Calculated properties

Within PBEsol, the band of the Al-N stretch of NH2 bonded to Al (mixed with the motion of the slab's own bonds; the lower in wavenumber of 2 such; 5 modes per cell) at the reacting site before the step N-H* + HfCl4 → N-HfCl3* + HCl on AlN(101̄0) passivated with one NH₂ group on every outermost Al and one H atom on every outermost N (cell area 0.9 nm²) (remark: not checked against measurements; rough, from few k-points) is found to have an infrared intensity (per cell, summed over both in-plane directions) of 51 km/mol. Within HISS, Y-site Ni in cubic yttrium oxide (on Y bonded to 6 O at 2.28 Å on average, magnetization 2 μB per cell at charge -1 and 1 μB per cell at charge -2, not the lowest-energy form at charge -1) (remark: this method missed its lab check) is found to have a transition level above valence band (-1/-2) of 5.08 eV and a transition level below conduction band (-1/-2) of 1.34 eV. A Pd interstitial defect in cubic boron nitride (at the chemical-potential limit giving the lowest formation energy, Δμ(Pd) = 0 eV (elemental reference)) was studied in r2SCAN with HSE06 band edges (remark: a lower state may be missing; an unsure finite-size correction; not checked against measurements), where its formation energy with Fermi level at valence band top (charge +3) equals 13.07 eV and its formation energy with Fermi level at valence band top (charge +2) equals 13.80 eV. H₃PO₄(aq) cleavage of Si-O in Si(CH₂NH₂)(OH)₂-OSiH₃, a model cluster for a low-k film or a monolayer of silane (1 M etchant, 3 more waters treated explicitly, associative channel) was studied in r2SCAN-D4/SMD//B3LYP-D4 (remark: this method missed its lab check), where its Gibbs energy barrier at 25 °C (largest rise from the reactants or any minimum reached first) equals 49.5 kJ/mol and its log10 of the Eyring rate per bond in s⁻¹ (25 °C, 1 mol/L of etchant) equals 4.1. Within HISS + one-dimensional multiphonon theory with HSE06 coupling, Ir on Si's site in zinc-blende SiGe [F-43m] (an ordered alloy, net spin 0 μB at charge +1 and 1 μB at charge 0) (remark: from an extrapolated curve; other routes probably dominate; such values missed their lab check badly, and real capture can be far faster) is found to have a direct multiphonon capture cross-section at 300 K (electron capture at charge +1) of 3.4e-23 cm² and a direct multiphonon capture cross-section at 300 K (hole capture at charge 0) of 1.1e-21 cm². the aqueous conversion of [Pd(C2HO4)(H2O)3]⁺ (square planar, singlet, ligand bound by 1 carboxyl O, protonated at carboxyl O) to [Pd(C2HO4)(H2O)2]⁺ (square planar, singlet, ligand bound by 2 carboxyl O, protonated at carboxyl O) (balanced by liquid water; ligand, in any protonation state: oxalate) was studied in r2SCAN-D4/SMD//B3LYP-D4 with no outer waters (remark: not checked against measurements), where its standard Gibbs energy change at 25 °C equals 7.2 kJ/mol. The (112̄0) facet of silicon carbide [P6₃mc, No. 186] (4H polytype, 15.4 Å thick slab, (1×1) relaxation, cleavage between atomic planes spaced 1.54 Å, Si-C terminated top and bottom, Si site 0.24 Å under the outermost atom) was studied in r2SCAN, where its outward displacement from the bulk site equals -0.21 Å, its lateral displacement from the bulk site equals 0.21 Å, its Bader charge equals 2.63 e and its shortest Si-C distance equals 1.767 Å. Within harmonic transition-state theory on RPBE//rev-vdW-DF2, the reaction Si3H8* → SiH3SiHSiH3* + H* on Si-terminated tetragonal MoSi2(112) precovered with 2.4 (CH3)3CN per nm² (1.65 nm² cell) (remark: the barrier may be too low, as DFT didn't follow the whole path; the reactant is unbound in this method, so this means little) is found to have a log10 of the forward rate constant in s⁻¹ (200 °C) of 0.3, a log10 of the forward rate constant in s⁻¹ (300 °C) of 2.3 and a log10 of the forward rate constant in s⁻¹ (400 °C) of 3.7. Within ωB97X-D3(BJ), gaseous Ti(OMe)4(SMe2)⁻ (doublet, anion of: (dimethyl sulfide)tetramethoxotitanium) is found to have a highest Hirshfeld spin population on one methoxo ligand of 0.04 and a Hirshfeld spin population on the dimethyl sulfide ligand of 0.02. A Ga atom (bonded to 4 O at 1.82 to 1.92 Å; 2.3 Å from the defect's centre; 1.2 Å into the amorphous InGaZnO4 from the interface) at an O vacancy with added H and F (charge +2; 0.6 Å into the amorphous InGaZnO4 from the interface) in a stack of amorphous InGaZnO₄ capped with amorphous Al₂O₃ was studied in PBEsol ΔSCF on HSE06 geometries (remark: atoms' shifts narrowly missed their lab check; one small model of the interface; includes a wider rearrangement of the stack; an unsure alignment), where its core-level Ga 2p binding-energy shift (relative to the mean line inside the amorphous InGaZnO4 without the defect) equals 0.74 eV, its initial-state part of the Ga 2p shift (relative to the mean line inside the amorphous InGaZnO4 without the defect) equals 0.66 eV and its final-state (screening) part of the Ga 2p shift (relative to the mean line inside the amorphous InGaZnO4 without the defect) equals 0.08 eV. The step along [010] on the (100) surface of W [Im-3m] (unreconstructed, one layer high, from the vicinal (701) surface with terraces 11.1 Å wide) was studied in LDA on rescaled PBEsol geometries (remark: rough, as it depends on the slab's thickness; such dipoles came out smaller than the few measured ones), where its step dipole moment per period (positive if it lowers the work function) equals 0.026 D. a 5-atom Mn cluster on Si(111), with one CH3 on each top Si atom (lowest flat-lying form) was studied in r2SCAN+rVV10 (remark: the flat form may be barely stable, or a saddle; its magnetic state differs between methods), where its shortest Mn-Mn distance within the cluster equals 2.63 Å, its shortest distance to a surface H atom equals 2.84 Å, its net Bader charge on the cluster equals 0.16 e, its net Hirshfeld spin moment on the cluster equals 24.7 μB and its adhesion energy against the free cluster frozen in this shape (positive if bound) equals 0.68 eV. A surface Mo atom (bonded to O, H and 10 Mo; 1.2 Å below the adsorbate-free surface's top heavy atom) beside the adsorbed product of the step SiH3(NiPr2) → SiH3* + NiPr2* on Mo(110)-(2×1) with 0.5 ML of O in threefold hollow sites (adsorbate coverage of 0.89 per nm²) was studied in PBEsol ΔSCF on r2SCAN+rVV10 geometries (remark: its lab check passed, but had no case like this; the product may have lower forms), where its core-level Mo 3d5/2 binding energy (from the Fermi level, calibrated to one measured line) equals 227.94 eV and its core-level Mo 3d5/2 binding-energy shift (relative to the substrate's own line) equals 0.05 eV. Within HSE06 on r2SCAN geometries, an In atom (bonded to 5 O; 3.11 Å from the defect) at an O vacancy holding one H (charge +1; as H on metal; the missing O was bonded to 3 In; nearest metals In at 2.1 Å, In at 2.2 Å, In at 2.3 Å, In at 3.1 Å and In at 3.2 Å) in amorphous In2O3 (remark: such values missed their lab check, which had only other elements; a learned potential made the glass) is found to have a quadrupole coupling C_Q of ¹¹⁵In of -291 MHz. diffusion of the Si vacancy along the (211) twin boundary in C11b WSi2 was studied in r2SCAN (remark: not checked against measurements), where its segregation energy from the same defect in bulk WSi2 (negative if bound) equals -0.52 eV. The 12 non-hydroxyl O atoms (those within 4 Å of the defect) at interstitial H (charge +1; as a hydroxyl; nearest metals Zn at 2.3 Å, Zn at 2.4 Å, Zn at 2.5 Å, In at 2.6 Å and Zn at 2.7 Å) in amorphous ternary oxide containing indium and zinc in a mole ratio of 1 to 2 was studied in r2SCAN (remark: not checked against measurements; a learned potential made the glass; includes a lasting rearrangement of the glass; without the cell's charged background, about 0.2 eV higher per unit of positive charge), where its mean initial-state O 1s binding-energy shift (relative to the same atoms without the defect) equals -0.05 eV. Within r2SCAN+rVV10, the otherwise bare (101̄0) surface of β-Si₃N₄ with 13.6 H adatoms per nm² (1.32 nm² surface cell) (remark: a rebuilt layer, which a real surface needn't reach) is found to have a mean Bader charge before the modification (lifted surface N bonded to 3 H of the added atoms) of -2.28 e and a mean Bader charge after the modification (lifted surface N bonded to 3 H of the added atoms) of -1.08 e. Within PBE0-D3(BJ)/SMD//B3LYP-D4, H₃O⁺-assisted acid hydrolysis of the Ge-Ge σ bond in Ge(GeH₃)₃-GeH₃ in water (cluster model of germanium) (3 extra explicit H2O, [etchant] = 1 M, direct route, no adduct) (remark: this method missed its lab check; the change with temperature is unreliable; ωB97M-V's barriers for Ge and SiGe are far above those from measured etch rates) is found to have a log10 of the Eyring rate per bond in s⁻¹ (80 °C, 1 mol/L of etchant) of -16.6 and a log10 of the Eyring rate per bond in s⁻¹ (160 °C, 1 mol/L of etchant) of -12.7. P-doped Σ9 (114)[11̄0] symmetric tilt grain boundary of fcc Cu (one segregated atom for every 1.08 nm² of boundary) was studied in r2SCAN (remark: not checked against measurements; the fracture surfaces are metastable), where its free-surface segregation energy from a substitutional site in bulk Cu (negative if bound) (solute left where the cleavage finds it) equals -0.98 eV. A Zn atom (bonded to 4 O; 2.74 Å from the defect) at interstitial H (charge -1; as H on metal; nearest metals Zn at 1.6 Å, Zn at 2.4 Å, Zn at 2.4 Å, Zn at 2.7 Å and Zn at 3.2 Å) in amorphous In-Zn oxide (In:Zn = 1:3) was studied in HSE06 on r2SCAN geometries (remark: such values missed their lab check; a learned potential made the glass; usually not the lowest form at this charge; includes a lasting rearrangement of the glass), where its quadrupole coupling C_Q of ⁶⁷Zn equals 21.9 MHz. the reaction Ru(C2H5)Cp(CO)2* → Ru(C2H4)Cp(CO)2* + H* on Ru(10-15) precovered with 11.8 H per nm² (surface cell area 1.69 nm²) was studied in rev-vdW-DF2 (remark: this method missed its lab check on clean surfaces' barriers; the barrier may be too high, as the path starts above the reactants' lowest state), where its activation barrier from the adsorbed reactant equals 1.32 eV and its energy of the transition state relative to the gas-phase reactant equals -0.74 eV. Within HSE06-D3(BJ)//r2SCAN+rVV10, the reaction NH3(g) + CH3* → NH2* + CH4(g) (exchange with a surface group; the molecule's H atom bonds to the surface group's C atom, and the rest of the molecule stays on the surface) at a surface Sc atom next to N on otherwise bare GaN(101̄0) (neighbouring N atom carrying H, lateral cell area 1.32 nm²) (remark: not checked against measurements) is found to have an activation barrier (from the adsorbed state) of 0.54 eV, a transition-state energy (relative to the separated reactants) of -1.19 eV and a reverse barrier (from the adsorbed products) of 1.04 eV. RhF6 adsorbed on Rh(111) precovered with 6.0 NH per nm² (1.01 nm² cell) was studied in rev-vdW-DF2 (remark: the layer rearranges into a higher form than its reference, and a lower one may exist), where its net Bader charge on the adsorbate equals -1.59 e, its work function change on adsorption equals 3.02 eV and its highest harmonic wavenumber of the adsorbate equals 600 cm-1. a shorted capacitor of tetragonal (P4mm) PbZr0.5Ti0.5O3 (001) between Ir-ended IrAl(001) electrodes (16 cation planes thick, ending in (Zr,Ti)O2 below and PbO above, ordered alloy, CsCl-type IrAl strained to fit the film, abrupt single-domain model, polarized toward the top interface, at the interface that the polarization points toward) was studied in r2SCAN+rVV10 (remark: not checked against measurements; the electrode is strained by up to 5.7%), where its distance from the film's outermost cations to the electrode's first plane equals 2.67 Å, its buckling of the electrode's first plane equals 0.02 Å, its Bader charge of the nearer half of the electrode equals -2.10 e/nm², its mean Bader charge of the film's outermost O equals -1.21 e and its greatest height of the film's O beyond its outermost cations equals -0.36 Å. Within PBEsol on r2SCAN geometries, Si-site Ru in palladium silicide [P6̄2m, No. 189] (lowest-energy inequivalent site, rich limits bounded by the elemental phases or spontaneous vacancy formation, competing compounds not considered) (remark: not checked against measurements) is found to have a solution energy (Pd-rich, Ru from bulk Ru) of 1.83 eV and a solution energy (Si-rich, Ru from bulk Ru) of 4.12 eV. interstitial hydrogen near the HfO₂/Ge(001) heterointerface (0.2 Å into the Ge from interface 1, the upper (001) face of Ge against HfO2, bonded to 1 O at charge +1, bonded to 1 O at charge -1, Fermi level at the VBM of Ge, against H2 molecules) was studied in HSE06 (remark: one site in one model; includes a wider rearrangement of the stack; not checked against measurements), where its formation energy (charge +1) equals -1.97 eV. Within PBEsol at r2SCAN's lattice, Si on Zr's site next to Si on Zr's site in monoclinic ZrO2 [P21/c] (charge 0, C1 symmetry, local vibrational mode: the 3rd highest of 3) (remark: its lab check passed, but had no case like this) is found to have a harmonic wavenumber (72-site cell, one k-point) of 836 cm-1. Within r2SCAN on HSE06 geometries, the Si-N pair (Si_Hf–N_O) in hafnium silicate [I4₁/amd, No. 141] (charge 0, spin 1/2, about Cs symmetry, nucleus: O with 1 Si at 1.63 Å and 2 Hf at 2.11 to 2.27 Å, 2.92 Å from the atom with the most spin, mean of 2 alike) is found to have a net spin on the atom (in its Voronoi cell) of 0.016 electrons. Within r2SCAN, an O atom (bonded to 2 In and 1 Ga; 3.24 Å from the defect) at an O vacancy (charge +2; the missing O was bonded to 2 In and 1 Ga; nearest metals In at 2.0 Å, In at 2.1 Å, Ga at 2.4 Å, In at 2.9 Å and Ga at 3.4 Å) in amorphous In-Ga oxide (In:Ga = 2:1) (remark: not checked against measurements; a learned potential made the glass; includes a lasting rearrangement of the glass; without the cell's charged background, about 0.2 eV higher per unit of positive charge; with the core hole its sign may differ) is found to have an initial-state O 1s binding-energy shift (relative to its element's mean in the defect-free film) of -0.35 eV and an initial-state O 1s binding-energy shift (relative to the same atom without the defect) of -0.15 eV. A C atom (bonded to 2 H, O and C) of intact adsorbed EtOH on fluorinated wurtzite ZnO(101̄0) slab, 11.9 F per nm² (adsorbate coverage of 0.75 per nm²) was studied in HSE06 ΔSCF on r2SCAN+rVV10 geometries (remark: not checked against measurements; the surface is metastable, as it has a lower form), where its core-level C 1s binding-energy shift (relative to C bonded to 2 H, O and C in gaseous EtOH) equals 0.19 eV. Within r2SCAN + T-matrix, interstitial Cu in MgO [Fm-3m] (charge +1) (remark: not checked against measurements; the defect's scattering is probably a little low; a charged defect's resonance can depend on the cell's size; rough, as an atom is too loosely held to be harmonic) is found to have a lowest resonant phonon-scattering frequency (sharp or broad, from the scattering phase shifts) of 1.1 THz. A Hf atom (in C8H19HfN2O2; bonded to 2 N and 2 O, and to 2 O of the surface) of the adsorbed product of the step O-Hf(NEtMe)3* + AcOH → O-Hf(NEtMe)2(OAc)* + HNEtMe (earlier: Hf(NEtMe)4 binds at O-H and loses NEtMe as HNEtMe) on OH-terminated α-cristobalite SiO₂(101) bearing 4.9 single Si–OH groups per square nanometer (adsorbate coverage of 0.61 per nm²) was studied in r2SCAN+rVV10 (remark: the product may have lower forms), where its shortest bond length Hf-N equals 2.01 Å, its longest bond length Hf-N equals 2.02 Å, its shortest bond length Hf-O equals 2.22 Å, its longest bond length Hf-O equals 2.27 Å, its shortest bond length Hf-O (to the surface) equals 1.99 Å and its longest bond length Hf-O (to the surface) equals 2.54 Å.